Calculated properties

the gas-phase reaction BHBr2 → BBr2 + H was studied in r2SCAN+rVV10//PBE0-D3(BJ) (remark: not checked against measurements), where its enthalpy change for the reaction at 298 K equals 409.1 kJ mol⁻¹. the gas-phase reaction CH3CH(CH3)CH3 → CH3C(CH2)CH3 + H2 was studied in ωB97M-V//PBE0-D3(BJ) (remark: not checked against measurements), where its enthalpy change for the reaction at 298 K equals 121.8 kJ mol⁻¹. Within rev-vdW-DF2//PBE0-D3(BJ), the gas-phase reaction Al(CH3)2Cl → Al(CH3) + CH3Cl (remark: not checked against measurements) is found to have an enthalpy change for the reaction at 298 K of 326.8 kJ mol⁻¹. Within ωB97M-V//PBE0-D3(BJ), the gas-phase reaction Ti(NMe2)4 + H2S → Ti(NMe2)3(SH) + HNMe2 (remark: not checked against measurements) is found to have a ΔH(298 K) of reaction of -34.9 kJ mol⁻¹, a Gibbs free energy change of the reaction at 298 K and 1 bar of -42 kJ mol⁻¹, a Gibbs free energy change of the reaction at 500 K and 1 bar of -49 kJ mol⁻¹ and a Gibbs free energy change of the reaction at 700 K and 1 bar of -56 kJ mol⁻¹. the gas-phase reaction Ta(NtBu)(NEt2)3 + HF → Ta(NtBu)F(NEt2)2 + HNEt2 was studied in ωB97M(2)//PBE0-D3(BJ) (remark: not checked against measurements), where its ΔH(298 K) of reaction equals -87.5 kJ mol⁻¹. Within r2SCAN-D4//PBE0-D3(BJ), the gas-phase reaction B(iBu)Cl2 → BHCl2 + Me2C=CH2 (remark: not checked against measurements) is found to have a ΔH(298 K) of reaction of 126.4 kJ mol⁻¹. the gas-phase reaction WEt6 → WHEt5 + C2H4 was studied in CCSD(T)//PBE0-D3(BJ) (remark: not checked against measurements), where its ΔH(298 K) of reaction equals 65.5 kJ mol⁻¹. Within ωB97M(2)//PBE0-D3(BJ), the gas-phase reaction CH3C(CH2)OH → CH2C(CH2)OH + H (remark: not checked against measurements) is found to have an enthalpy change for the reaction at 298 K of 381.2 kJ mol⁻¹. the silyl-transfer reaction In(CH3)3 + SiHCl3 → In(SiCl3)(CH3)2 + CH4 in the gas phase was studied in CCSD(T)//ωB97X-D3(BJ) (remark: not checked against measurements), where its molar reaction enthalpy ΔrH at T = 298 K equals -54.9 kJ mol⁻¹. Within CCSD(T)//PBE0-D3(BJ), the gas-phase reaction Te(tBu)2 → TeH(tBu) + Me2C=CH2 (remark: not checked against measurements) is found to have a ΔH(298 K) of reaction of 77.1 kJ mol⁻¹. Within r2SCAN-D4//ωB97X-D3(BJ), the gas-phase protolysis Rh(CH2CHCH2)3 + HCOOH → Rh(CH2CHCH2)2(HCOO) + CH3CHCH2 (remark: the same calculation in ωB97M-V missed its lab check on transition metals' reaction enthalpies) is found to have a molar reaction enthalpy ΔrH at T = 298 K of -46.5 kJ mol⁻¹. Within r2SCAN-D4//PBE0-D3(BJ), the gas-phase reaction Hacac → CH3C(O)CHC(CH2)OH + H (Hacac: acetylacetone (enol)) (remark: not checked against measurements) is found to have an enthalpy change for the reaction at 298 K of 362.7 kJ mol⁻¹.